According to transition-state theory on rev-vdW-DF2//r2SCAN+rVV10, the etch step (*O)3Si(CH3) + H2O(g) → (*O)2Si(CH3)(OH) + *OH (H2O breaking the Si-O back bond) on amorphous SiO2 with 4.1 Si-CH3 per nm² (at the Si that starts bonded to O at 1.62, O at 1.64, O at 1.67 and C at 1.85 Å, whose 1.62 Å bond breaks, 1.45 nm² cell) (remark: r2SCAN+rVV10 missed its lab check on barriers; may include the release of crowding strain; one patch of a glass that a learned potential made; one site of one small amorphous model) has a log10 of the reaction rate per free site in s⁻¹ from the gas phase at 1 Torr and 25 °C of -15.4, a log10 of the reaction rate per free site in s⁻¹ from the gas phase at 1 Torr and 250 °C of -7.9, a log10 of the reaction rate per free site in s⁻¹ from the gas phase at 1 Torr and 600 °C of -3.8, a common logarithm of the rate coefficient in s⁻¹ for crossing the barrier from the adsorbed state at 25 °C of -11.0, a common logarithm of the rate coefficient in s⁻¹ for crossing the barrier from the adsorbed state at 250 °C of -1.6 and a common logarithm of the rate coefficient in s⁻¹ for crossing the barrier from the adsorbed state at 600 °C of 3.3.
According to transition-state theory on rev-vdW-DF2//r2SCAN+rVV10, the etch step (*N)2SiF2 + H2O(g) → (*N)SiF2(OH) + *NH (H2O breaking the Si-N back bond; once the site has reacted with 1 HF) on a-Si3N4 surface at coverages of 4.3 nm⁻² for NH2 and 4.3 nm⁻² for NH (site: Si, initial bonds: F 1.59 Å, F 1.61 Å, N 1.73 Å, N 1.75 Å, bond broken: 1.73 Å, cell area: 1.16 nm²) (remark: r2SCAN+rVV10 missed its lab check on barriers; its edge-sharing tetrahedra may be unusually reactive; one patch of a glass that a learned potential made; one site of one small amorphous model; the surface is metastable, as it has a lower form) has a log10 of the reaction rate per free site in s⁻¹ from the gas phase at 1 Torr and 25 °C of -16.9, a log10 of the reaction rate per free site in s⁻¹ from the gas phase at 1 Torr and 250 °C of -8.9, a log10 of the reaction rate per free site in s⁻¹ from the gas phase at 1 Torr and 600 °C of -4.5, a common logarithm of the rate coefficient in s⁻¹ for crossing the barrier from the adsorbed state at 25 °C of -12.8, a common logarithm of the rate coefficient in s⁻¹ for crossing the barrier from the adsorbed state at 250 °C of -2.3 and a common logarithm of the rate coefficient in s⁻¹ for crossing the barrier from the adsorbed state at 600 °C of 3.3.
According to transition-state theory on RPBE//r2SCAN+rVV10, the etch step (*Si)2(*SiH)SiF + HF(g) → (*Si)2SiF2 + *SiH2 (HF breaking the Si-Si dimer bond) on Si(100)(2×1)-H, one H atop each dimer atom (1.18 nm² supercell) (remark: r2SCAN+rVV10 missed its lab check on barriers) has a log10 of the reaction rate per free site (s⁻¹) from the gas at 1 Torr and 25 °C of -20.1, a log10 of the reaction rate per free site (s⁻¹) from the gas at 1 Torr and 250 °C of -10.1 and a log10 of the reaction rate per free site (s⁻¹) from the gas at 1 Torr and 600 °C of -4.7.
According to transition-state theory on HSE06-D3(BJ)//r2SCAN+rVV10, the reaction Si2H6(g) → SiH3* + SiH3* (dissociative adsorption; the two halves go to the two atoms of one dimer) at whichever two nearby dimer atoms give the lowest path (bare Si and bare Si) on clean Ge(001)-2×1, with its top layer of Si (2.56 nm² cell) (remark: r2SCAN+rVV10 missed its lab check on barriers; a lower path may exist) has a log10 of the reaction rate per free site in s⁻¹ from the gas at 1 Torr and 300 °C of 2.0, a log10 of the reaction rate per free site in s⁻¹ from the gas at 1 Torr and 400 °C of 2.0, a log10 of the reaction rate per free site in s⁻¹ from the gas at 1 Torr and 500 °C of 2.0, a log10 of the rate coefficient in s⁻¹ for crossing the barrier out of the adsorbed state at 300 °C of 6.1, a log10 of the rate coefficient in s⁻¹ for crossing the barrier out of the adsorbed state at 400 °C of 7.0 and a log10 of the rate coefficient in s⁻¹ for crossing the barrier out of the adsorbed state at 500 °C of 7.7.
At the transition-state theory on rev-vdW-DF2//r2SCAN+rVV10 level, the ligand transfer F* + SiHCl(CH3)2 → Cl* + SiHF(CH3)2, which hands Cl to a top Al atom (originally bonded to 2 O and 2 F) on F-terminated α-Al2O3(0001) (10.2 F/nm²) (1.37 nm² supercell) (remark: r2SCAN+rVV10 missed its lab check on barriers; the starting site has a lower form) shows a log10 of the reaction rate per free site (s⁻¹) from the gas at 1 Torr and 150 °C of 1.6, a log10 of the reaction rate per free site (s⁻¹) from the gas at 1 Torr and 250 °C of 1.4, a log10 of the reaction rate per free site (s⁻¹) from the gas at 1 Torr and 350 °C of 1.3, a log10 of the unimolecular rate constant in s⁻¹ at 150 °C, adsorbed state to transition state of 6.9, a log10 of the unimolecular rate constant in s⁻¹ at 250 °C, adsorbed state to transition state of 7.9 and a log10 of the unimolecular rate constant in s⁻¹ at 350 °C, adsorbed state to transition state of 8.6.
At the transition-state theory on r2SCAN+rVV10 level, the reaction SnCl2(g) + H* → SnHCl2* (insertion in a surface bond) at a surface Ge atom on hydrogen-terminated Ge(110) surface (1.36 nm² supercell) (remark: not checked against measurements) shows a log10 of the reaction rate per free site in s⁻¹ from the gas at 1 Torr and 300 °C of -6.2, a log10 of the reaction rate per free site in s⁻¹ from the gas at 1 Torr and 400 °C of -5.0, a log10 of the reaction rate per free site in s⁻¹ from the gas at 1 Torr and 500 °C of -4.2, a log10 of the rate coefficient in s⁻¹ for crossing the barrier out of the adsorbed state at 300 °C of 0.1, a log10 of the rate coefficient in s⁻¹ for crossing the barrier out of the adsorbed state at 400 °C of 2.0 and a log10 of the rate coefficient in s⁻¹ for crossing the barrier out of the adsorbed state at 500 °C of 3.4.